Computed values

When W(NtBu)2(NMe2)2 adsorbed on amorphous SiO2 with 4.1 Si-CH3 per nm² (non-dissociative adsorption, θ = 0.34 nm⁻²) is calculated with ωB97M-V//r²SCAN+rVV10 (remark: not checked against measurements; one small patch, and a learned potential made the glass), the adsorption energy (negative if bound) is -0.98 eV. When a freestanding 0.87 nm (111) film of titanium disilicide (TiSi₂) in Fddd (slab of 14 atomic planes at 300 K, two silicon-terminated surfaces, each cut 0.28 Å above the next silicon plane, current flow parallel to [101̄], indexed with a shortest and c longest) is calculated with PBEsol on rescaled r²SCAN geometries (remark: not checked against measurements; partly reconstructed from the ideal cut), the ballistic conductance per width (Fermi level shifted by -0.2 eV) is 5.02 G₀/nm, the ballistic conductance per width (Fermi level shifted by -0.1 eV) is 4.46 G₀/nm, the ballistic conductance per width (Fermi level shifted by +0.1 eV) is 4.31 G₀/nm and the ballistic conductance per width (Fermi level shifted by +0.2 eV) is 4.07 G₀/nm. We ran r²SCAN+rVV10 on a 4-atom Al cluster on Ru(0001), with a full layer of H in fcc hollows (remark: this method missed its lab check; reactions weren't searched for, so a lower one may exist) and found that its energy of a form that breaks surface bonds, relative to the lowest intact form is -0.66 eV. When the (0001) I2 intrinsic stacking fault in beryllium oxide (BeO) in P6₃mc (biaxially stretched by 2% in the plane) is calculated with PBEsol on r²SCAN geometries, the step in an electron's potential energy across the fault (going towards the cation face) is -0.335 eV. We ran PBEsol + Boltzmann transport with a constant mean free path on L12 MgAg3 in Pm-3m (r2SCAN structure) (remark: the same calculation in r2SCAN missed its lab check) and found that its ordinary weak-field Hall coefficient at 295 K (negative if electron-like) is -0.363 ×10⁻¹⁰ m³/C. When MoO₂Br₂* dissociation to MoOBr₂* + O* on Br/Mo(110) with 5.3 Br atoms/nm² (1.12 nm² surface supercell) is calculated with harmonic transition-state theory on r²SCAN+rVV10//rev-vdW-DF2 (remark: the same calculation in rev-vdW-DF2 missed its lab check on clean surfaces' barriers; the layer rearranges into a higher form than its reference, and a lower one may exist; the saddle has no imaginary mode on a rigid slab; may be too fast, as any rise to the separated fragments isn't counted), the log10 of the forward rate constant in s⁻¹ (200 °C) is 11.1, the log10 of the forward rate constant in s⁻¹ (300 °C) is 11.4 and the log10 of the forward rate constant in s⁻¹ (400 °C) is 11.6. We ran r²SCAN + spin-orbit coupling on YAu2 in I4/mmm (remark: not checked against measurements) and found that its squared Drude plasma energy (along a) is 22.5 eV² and its squared Drude plasma energy (along c) is 23.8 eV². When Zn_Mo defect in a free-standing 2H-MoTe₂ monolayer is calculated with HSE06 (remark: a lower bound, as the guest's own compounds aren't counted; not checked against measurements), the formation energy when neutral (Mo-rich, with Zn from hcp Zn) is 3.34 eV and the formation energy when neutral (Te-rich, with Zn from hcp Zn) is 2.34 eV. When the gas-phase dissociative electron attachment e⁻ + SiH2(NMe2)2 → SiH2(NMe2)⁻ + NMe2 is calculated with CCSD(T)//ωB97X-D3(BJ) (remark: not checked against measurements), the thermochemical threshold energy at 0 K is 2.89 eV. When the 8-formula-unit perovskite CaTiO₃ cell containing 2 Ga in place of Ti and 1 vacant O site (most stable configuration found, stress-free, Pm symmetry) is calculated with LDA (remark: not checked against measurements), the theoretical band gap is 2.43 eV. We ran optB88-vdW//r²SCAN+rVV10 on the reaction Hf(OtBu)4 → C16H35HfO4* + H* (by C-H scission; Hf(OtBu)4 = tetrakis(tert-butoxo)hafnium) at a full inhibitor layer of acetic acid (bound by AcOH → C2H3O2* + ½ H2; 7.4 per nm²) on bare (110) face of tungsten (1.48 nm² surface unit cell) (remark: not checked against measurements; from a constrained structure, not a true saddle; the inhibitors move aside, over an unknown barrier) and found that its transition-state energy (relative to the separated reactants) is 4.63 eV, its activation barrier (from the adsorbed state) is 5.65 eV and its shift of the transition-state energy by the inhibitor (inhibited less uninhibited surface, each at its best site) is 6.98 eV. We ran HSE06 on an Al atom (bonded to 1 O at 1.81 Å and 3 N at 1.89 to 1.91 Å; 0.8 Å into the Al0.25Ga0.75N from the interface at the Ga face (0001) of Al0.25Ga0.75N) in a stack of Al2O3 on Al0.25Ga0.75N(0001) (remark: one small model of the interface; the glass has partly ordered) and found that its intrinsic-atomic-orbital (IAO) charge of Al (ground state) is 1.15 e. We ran r²SCAN+rVV10 on In_5 cluster on graphene (lowest-energy 3D or upright configuration) and found that its shortest In-In distance within the cluster is 2.84 Å, its shortest distance to a surface C atom is 3.40 Å, its net Bader charge on the cluster is 0.23 e, its net Hirshfeld spin moment on the cluster is 0.8 μB and its adhesion energy against the free cluster frozen in this shape (positive if bound) is 0.81 eV. We ran r2SCAN on the polar Pca2₁ phase of HfO₂ doped with N on 6.25% of anion sites and compensated by vacancies on 3.12% of O sites (Hf₃₂O₅₈N₄ cell at its equilibrium lattice parameters) (remark: not checked against measurements) and found that its Hill bulk modulus is 221 GPa and its Hill shear modulus is 107 GPa. We ran r2SCAN on an In atom (bonded to 7 O; to 6 O without the defect; 3.18 Å from the defect) at interstitial H (charge +1; as a hydroxyl; nearest metals In at 2.7 Å, In at 2.7 Å, In at 2.9 Å, Ga at 2.9 Å and In at 3.0 Å) in a-InGaO (In:Ga = 1:1) (remark: such values missed their lab check, which had only other elements; a learned potential made the glass) and found that its quadrupole coupling C_Q of ¹¹⁵In is -188 MHz and its field-gradient asymmetry η is 0.19. When the [Fe(CH₅N)(H₂O)₅]3+ cation in aqueous media (octahedral, sextet, ligand bound by 1 amine N; ligand, in any protonation state: methylamine) is calculated with B3LYP-D4/C-PCM with 12 explicit outer waters, the mean bond length from Fe to the ligand's amine N is 2.133 Å, the mean bond length from Fe to water is 2.045 Å, the number of hydrogen bonds donated to the outer waters is 12 and the number of hydrogen bonds accepted from the outer waters is 2.